Crystal; Symmetry; Case; Theory; Remark; Result
otherwise clean Si(111)-2x2 adatom structure; -; reaction I* + H* → HI(g) (recombinative desorption) at an adatom and the nearest rest atom (Si-I and Ge-H), cell cross-section 1.54 nm² parallel to the surface; r2SCAN+rVV10; "this method missed its lab check on barriers; no saddle was found"; E_act 2.27 eV
GaN; -; phosphorus replacing nitrogen adjacent to fluorine in an interstitial position (P_N–F_i), spin state with total moment 0 μB for defect charge +3 and 1 μB for defect charge +2, metastable form of the defect at charge +3; HISS; "it has rearranged away from the named sites; one charge is never the lowest (negative U); such barriers missed their lab check, and real ones can be far lower"; "classical hole-capture energy barrier from the crossing of the configuration-coordinate curves, initial charge +2 0.02 eV; hole capture barrier from Marcus theory (initial charge state +2) 0.02 eV"
aqueous oxidation of the Si-H bond of Si(OSiH3)(SiH3)2-H (a cluster model of silicon's native oxide) by H2O2 with F⁻; -; 3 additional explicit water molecules, 1 M preassociated etchant, stepwise oxidation; ωB97M-V/C-PCM//B3LYP-D4; this method missed its lab check; "Gibbs free energy barrier at 25 °C (largest rise from the reactants or any preceding minimum) 92.7 kJ mol⁻¹; log10 of the reaction rate per bond in 1/s from the Eyring equation at 25 °C with the preassociated etchant complex at 1 M -3.5"
OH⁻-mediated Ti–O bond cleavage in the Ti(OSiH3)2(OH)-OSiH3 cluster model of titanium silicate in aqueous solution; -; with 3 extra water molecules treated explicitly, 1 mol L⁻¹ etchant, via hydrolysis; ωB97M-V/SMD//B3LYP-D4; "this method missed its lab check; the metal has fewer neighbors than in many solids, so may react far more easily than its film; the metal may hold too few waters; ωB97M-V's barriers on metals are below measured ones; forms with a further bridge, which can be much lower, were left out"; "ΔG‡ component at 25 °C from the electronic energy in vacuum 8.0 kJ mol⁻¹; continuum solvation component of the Gibbs free energy barrier at 25 °C 24.2 kJ mol⁻¹; ΔZPVE term in ΔG‡ (25 °C) -5.2 kJ mol⁻¹; thermal enthalpy component of the free energy barrier at 25 °C -1.9 kJ mol⁻¹; ΔG‡ − ΔH‡ at 25 °C (entropic term, −TΔS‡) 5.0 kJ mol⁻¹"
hexagonal BeO; P63mc, no. 186; wurtzite phase, under pure shear stress on the (0001) plane in the [1-100] direction; r2SCAN meta-GGA; -; "relative volume change at 1.4% shear strain 0.0 %; relative volume change at 3.5% shear strain 0.0 %; relative volume change at 7% shear strain 0.0 %; relative volume change at 10.5% shear strain 0.0 %; relative volume change at 14% shear strain 0.1 %; relative volume change at 17.5% shear strain 0.1 %"
a-InGaZnO (In:Ga:Zn = 5:1:6); -; O atom (bonded to 2 In and 2 Zn at 1.99 to 2.21 Å), pristine, quenched model 5; HSE06 on r2SCAN geometries; "such values missed their lab check; a learned potential made the glass"; C_Q(¹⁷O) -2.02 MHz
ZnO; -; sulfur replacing oxygen adjacent to a zinc vacancy defect (S_O–Vac_Zn), charge +1, spin 1/2, about C1 symmetry, nucleus: O with 4 Zn at 1.92 to 1.99 Å, 3.15 Å from the atom with the most spin; PBEsol on HSE06 geometries; -; "isotropic hyperfine parameter a for ¹⁷O -5.62 MHz; axial component of the ¹⁷O hyperfine tensor, (A∥ − A_iso)/2 -3.71 MHz; ¹⁷O quadrupole coupling constant -0.35 MHz; site spin magnetisation (Voronoi-cell integration) 0.022 electrons"
a Si dangling bond (backed by three N) with added NH2 near the interface of Si3N4 on the polar faces of Al0.25Ga0.75N; -; 1.0 Å into the amorphous Si3N4 from interface 2, the N face, (000-1), of Al0.25Ga0.75N against Si3N4; HSE06 hybrid DFT; "one site in one model; shallow levels aren't counted; a lower structure may be missing"; thermodynamically stable charge state for all Fermi levels in the Al0.25Ga0.75N gap 0.00 e
Al2O3 (amorphous, clean surface); -; "etch step *OH + *OH → *O + H2O(g) (H2O forming from OH and a neighbouring OH; once the site has reacted with 2 HF), at a site with one O that starts bonded to H at 0.97, Al at 1.86 and Al at 1.87 Å, whose 0.97 Å bond breaks, 1.11 nm² cell"; r2SCAN+rVV10; "not checked against measurements; one patch of a glass that a learned potential made; the initial surface may have a lower form"; "forward barrier height ΔE‡ 1.51 eV; activation energy of the reverse reaction starting from the adsorbed products 0.24 eV"
polar orthorhombic HfO2; Pca21, no. 29; tantalum replacing hafnium adjacent to yttrium replacing hafnium (Ta_Hf–Y_Hf), charge -1, spin 1/2, about C1 symmetry, nucleus: Hf with 7 O at 2.04 to 2.23 Å, 3.45 Å from the atom with the most spin; r2SCAN on HSE06 geometries; the electron may be partly the host's own; site spin magnetisation (Voronoi-cell integration) 0.008 electrons
amorphous SiO2 on amorphous InGaZnO4; -; "In atom (bonded to 6 O at 2.03 to 2.37 Å; 3.2 Å from the defect's centre; 1.8 Å into the amorphous InGaZnO4 from the interface) at a Ga vacancy with added H (charge -2; 3.0 Å into the amorphous InGaZnO4 from the interface) in a stack"; r2SCAN ΔSCF on HSE06 geometries; "atoms' shifts narrowly missed their lab check; one small model of the interface; includes a wider rearrangement of the stack"; ΔE_B(In 3d) relative to the same atom in the defect-free system -0.14 eV
tetragonal GeO2; -; yttrium replacing germanium (Y_Ge), charge +1, spin 1, about C2v symmetry, nucleus: O with 3 Ge at 1.88 to 1.92 Å, 2.59 Å from the atom with the most spin, mean of 4 alike; PBEsol on HSE06 geometries; not a gapped ground state in this method; "isotropic hyperfine parameter a for ¹⁷O -2.10 MHz; axial component of the ¹⁷O hyperfine tensor, (A∥ − A_iso)/2 -5.15 MHz; ¹⁷O quadrupole coupling constant 6.69 MHz; site spin magnetisation (Voronoi-cell integration) 0.064 electrons"
tetragonal BaTiO3; P4mm; Cd on Ba's site; DD-RSH-CAM; "the perfect host is probably unstable at 0 K; the carriers may be the host's own; a charge may not be stable"; max. stable charge state q 2 e
CH3CH2OH* → CH3CHOH* + H* step on an Rh(111) slab with 2.5 Me-amd per nm² already adsorbed; -; 1.57 nm² cell, Me-amd: N,N'-dimethylacetamidinate; optB88-vdW//rev-vdW-DF2; "the same calculation in rev-vdW-DF2 missed its lab check on clean surfaces' barriers; it binds differently on the clean surface; the clean surface's cell may differ in width"; ΔΔE_TS (covered − clean, each vs. gas phase) -0.02 eV
otherwise bare Si(001)-2×1; -; band of the symmetric Ge-Si stretch of SiH2 bonded to two Ge (one mode per cell) at the reacting site before the step SiH2* → SiH* + H* (bridging neighbouring atoms of two dimers in one row (Ge and Ge)), cell covering 2.4 square nanometres; DFT (PBEsol); -; mean length of the bonds involved in the stretch 2.444 Å
reaction acac* → CH3C(CH)O* + CH3CO* on Ir(100); -; acac: acetylacetonate; harmonic transition-state theory on r2SCAN+rVV10//rev-vdW-DF2; the same calculation in rev-vdW-DF2 missed its lab check on barriers; "log₁₀ of the forward rate constant k_f (s⁻¹) at 200 °C 9.1; log₁₀ of the forward rate constant k_f (s⁻¹) at 300 °C 9.8; log₁₀ of the forward rate constant k_f (s⁻¹) at 400 °C 10.4; log₁₀(k_−1/s⁻¹), reverse step, per site with θ = 1 for each reacting adsorbate, T = 300 °C 1.0"
amorphous In-Zn oxide (In:Zn = 1:3); -; "Zn atom (bonded to 4 O and 1 H; to 5 O without the defect; 2.16 Å from the defect) at an O vacancy holding two H (charge +2; as one H on metal and a hydroxyl; the missing O was bonded to 1 In and 3 Zn; nearest metals In at 1.9 Å, Zn at 2.2 Å, Zn at 2.2 Å, Zn at 2.3 Å and In at 3.3 Å)"; HSE06 on r2SCAN geometries; "such values missed their lab check; a learned potential made the glass"; C_Q (e²qQ/h) of ⁶⁷Zn -18.2 MHz
2H-WSe2; P63/mmc; Cl on Se's site next to interstitial H, 2H polytype, at the measured lattice, charge -1, Cs symmetry, local vibrational mode: the highest of 3; r2SCAN meta-GGA; -; "deuterium isotopic shift Δν in the harmonic approximation (D substituted for the defect H) -403.1 1/cm; harmonic isotopic frequency ratio ω_H/ω_D (D substituted for the H atom of the defect) 1.410"
a-In-Zn-O (cation ratio In:Zn = 1:1); -; "Zn atom (bonded to 3 O; to 4 O without the defect; 1.67 Å from the defect) at an O vacancy (charge 0; the missing O was bonded to 1 In and 2 Zn; nearest metals Zn at 1.4 Å, Zn at 1.7 Å, In at 1.9 Å, Zn at 3.4 Å and Zn at 3.5 Å)"; r2SCAN meta-GGA; "not checked against measurements; a learned potential made the glass; with the core hole its sign may differ"; "Zn 1s binding energy shift without final-state effects, relative to the Zn average in the defect-free film 0.95 eV; ΔE_B(Zn 1s, initial state) with respect to the same site in the defect-free cell 1.01 eV"
F-43m phase of BAs with Cd-for-B substitution at 3.12% of the B positions (doping level 1.1×10²¹ cm⁻³); -; periodic dopants in the neutral charge state, lattice vectors of the r2SCAN-relaxed undoped host; r2SCAN meta-GGA; the same calculation in HSE06 missed its lab check; spin-orbit-induced change in the Drude effective mass of the dopant-free host with the same number of holes in rigid bands 10 %
Ru(0001) with no preadsorbed species; -; "band of the symmetric Ru-C stretch of C bonded to two C and three Ru (mixed with the Ru-C stretch of CH bonded to two C and Ru; one mode per cell) at the reacting site after the step C5H5* → C5H4* + H* (earlier: Cp is adsorbed alone), cell covering 1.0 square nanometres"; r2SCAN+rVV10; the product may have lower forms; "mean length of the bonds involved in the stretch 2.254 Å; bond-parallel Cartesian force constant k_∥ between the two bonded atoms 3.8 eV/Å²; participation of the named motion in the band 42 %"
interstitial H near the interface of Si3N4 on Si(111); -; 0.9 Å into the amorphous Si3N4 from interface 1, bonded to 1 N at charge +1, bonded to 1 N at charge -1; TASK; "one site in one model; one charge is only metastable; the H stays a proton, with its electrons on the stack's own atoms; the same calculation in HSE06 missed its lab check"; E(+1/0) − E_V, with E_V of Si 1.42 eV
amorphous Ga-Zn oxide (Ga:Zn = 1:5); -; "O atom (of a hydroxyl; neighbours Ga at 1.90 Å (which has 4 O), Zn at 2.08 Å (4 O), Zn at 2.26 Å (5 O); H at 1.012 Å; 1.01 Å from the defect) at interstitial H (charge +1; as a hydroxyl; nearest metals Ga at 2.4 Å, Zn at 2.4 Å, Zn at 2.5 Å, Ga at 2.6 Å and Zn at 2.7 Å), 1 eV broadening, energy scale calibrated to ZnO's measured peak"; r2SCAN with a full core hole; "not checked against measurements; a learned potential made the glass"; "O K-edge absorption cross section at the 1st of 2 peaks 1.30 Mb; σ_abs at O K-edge peak 2 of 2 1.30 Mb"
the gas-phase dissociation Sc(tBu)Cl2⁺ (rearranged) → Sc(tBu)Cl + Cl⁺; -; -; ωB97M-V//ωB97X-D3(BJ); not checked against measurements; reaction energy for dissociation at 0 K 10.70 eV